Simulation summary

Calculations on a disordered solid solution of Sc₀.₈₇₅Mo₀.₁₂₅N [No. 225] with r2SCAN yield an average volume per atom of 11.1 Å^3/atom.
With r2SCAN+rVV10, we obtain for TaTlOBr₂Cl₂ [No. 5] an average volume per atom of 25.2 Å^3/atom.
Calculations on LaHP₂O₇·3H₂O [No. 41] with r2SCAN+rVV10 yield an average volume per atom of 10.4 Å^3/atom.
With r2SCAN, we obtain for FeBi₂SbO₈ [No. 65] an average volume per atom of 13.1 Å^3/atom.
Calculations on a disordered solid solution of Ba₀.₉Sr₀.₁MoO₄ [No. 88] with r2SCAN yield an average volume per atom of 16.5 Å^3/atom.
With r2SCAN+rVV10, we obtain for 1T-CrTe2 [P-3m1] an average volume per atom of 26.0 Å^3/atom.
With r2SCAN+rVV10, we obtain for a random alloy of Sb1.5Y0.5S3 [Pnma] an average volume per atom of 23.7 Å^3/atom.
With r2SCAN, we obtain for a disordered solid solution of Zr(Zn₀.₂₅V₀.₇₅)₂ [No. 227] an average volume per atom of 17.0 Å^3/atom.
With r2SCAN, we obtain for CaC2-type ytterbium dicarbide an average volume per atom of 14.0 Å^3/atom.
Calculations on CdAg₂P₂S₆ [No. 15] with r2SCAN+rVV10 yield an average volume per atom of 21.4 Å^3/atom.
Calculations on a disordered solid solution of Y₀.₉₆₇Ru₀.₀₃₃N [No. 225] with r2SCAN yield an average volume per atom of 14.5 Å^3/atom.
Calculations on a random alloy of Ti0.5Zn0.5NiSb [F-43m] with r2SCAN yield an average volume per atom of 17.1 Å^3/atom.
With r2SCAN, we obtain for silver cobaltite (AgCoO₂) [No. 194] an average volume per atom of 10.9 Å^3/atom.
With r2SCAN+rVV10, we obtain for CuAsS₂ [No. 62] an average volume per atom of 18.9 Å^3/atom.
Calculations on a disordered solid solution of Cu₃Sb₀.₂₅Fe₀.₇₅S₄ [No. 121] with r2SCAN yield an average volume per atom of 18.0 Å^3/atom.
With r2SCAN, we obtain for a disordered solid solution of Si₀.₇₃₃Tc₀.₂₆₇C [No. 216] an average volume per atom of 10.9 Å^3/atom.